Calculated properties

[r2SCAN+rVV10//rev-vdW-DF2] dmpd (2,4-dimethylpentadienyl) H-loss step Ru(dmpd)2* → Ru(CH3C(CH)CHC(CH2)CH3)(dmpd)* + H* on Ru(10-15) precovered with 5.9 NH per nm², 1.69 nm² cell, dmpd: 2,4-dimethylpentadienyl (remark: the same calculation in rev-vdW-DF2 missed its lab check on clean surfaces' barriers; the layer rearranges into a higher form than its reference, and a lower one may exist; the search may have missed a lower arrangement of the layer; it binds differently on the clean surface): energy of the transition state less that on the clean surface, both relative to the gas = 3.32 eV
[r2SCAN+rVV10//rev-vdW-DF2] *SiH3N(CH3)2 decomposition to *N(CH3)2 + *SiH3 over the Si-terminated (10-12) facet of TaSi2 already covered by 15.7 F adatoms per nm², lateral cell area: 1.53 nm² (remark: the same calculation in rev-vdW-DF2 missed its lab check on clean surfaces' barriers; the layer has a lower arrangement that the search missed; the barrier may be too high, as the path starts above the reactants' lowest state; the surface itself rearranges; counts from the reactant's rearranged layer; the top may be too high, as its layer is in a higher form than the reactant's; the search may have missed a lower arrangement of the layer; may include a further rebuilding of the surface; only an estimate, as no saddle converged; it binds differently on the clean surface): energy of the transition state less that on the clean surface, both relative to the gas = 2.67 eV
[r2SCAN+rVV10//rev-vdW-DF2] the reaction SiH3CH3* → SiH2CH3* + H* on Si-terminated NiSi2(111) precovered with 7.8 CO per nm², 1.15 nm² cell (remark: the same calculation in rev-vdW-DF2 missed its lab check on clean surfaces' barriers; the layer has a lower arrangement that the search missed; the surface itself rearranges; the layer is metastable; it binds differently on the clean surface): energy of the transition state less that on the clean surface, both relative to the gas = -0.27 eV
[rev-vdW-DF2] reaction Ir(MeCp)(chd)* + O* → Ir(cyclo[CH2CHCHCHCHCH])(MeCp)* + OH* on Ir(211) precovered with 7.7 O per nm², 1.82 nm² cell, chd: 1,3-cyclohexadiene (remark: this method missed its lab check on clean surfaces' barriers; the barrier may be far too high, as the path may not begin at the reactant's lowest pose; it binds differently on the clean surface; the clean surface's cell may differ in width): energy of the transition state less that on the clean surface, both relative to the gas = 3.46 eV
[rev-vdW-DF2] SiCl4* → SiCl3* + Cl* on δ-Ni2Si(100) (b < a < c), Ni-terminated, 13.4 Si nm⁻² precoverage, lateral cell area: 1.05 nm² (remark: this method missed its lab check on clean surfaces' barriers; the saddle is mainly another motion than the bond's breaking; it binds differently on the clean surface; the clean surface's value is doubtful): energy of the transition state less that on the clean surface, both relative to the gas = 0.61 eV
[rev-vdW-DF2] reaction Ru(Me-amd)2(CO)2* → Ru(CH3NC(CH3)NCH2)(Me-amd)(CO)2* + H* on Al-terminated RuAl(100) precovered with 13.6 H per nm², 1.61 nm² cell, Me-amd: N,N'-dimethylacetamidinate (remark: this method missed its lab check on clean surfaces' barriers; it binds differently on the clean surface): energy of the transition state less that on the clean surface, both relative to the gas = -1.96 eV
[optB88-vdW//rev-vdW-DF2] reaction Si2H6* → 2 SiH3* on Si-terminated IrSi(011) (axes b < a < c) precovered with 5.1 F per nm², lateral cell area: 1.57 nm² (remark: the same calculation in rev-vdW-DF2 missed its lab check on clean surfaces' barriers; only an estimate, as no saddle converged; the clean surface's value is doubtful; further bonds break past the saddle): energy of the transition state less that on the clean surface, both relative to the gas = -0.43 eV
[optB88-vdW//rev-vdW-DF2] H2O2(ads) → OOH(ads) + H(ads) on Mo(110) at a (CH3)3CN precoverage of 2.9 nm⁻², lateral cell area: 1.75 nm² (remark: the same calculation in rev-vdW-DF2 missed its lab check on clean surfaces' barriers; only an estimate, as no saddle converged; a reactant or product has no intact minimum; the clean surface's cell may differ in width; the clean surface's value is doubtful): energy of the transition state less that on the clean surface, both relative to the gas = -0.22 eV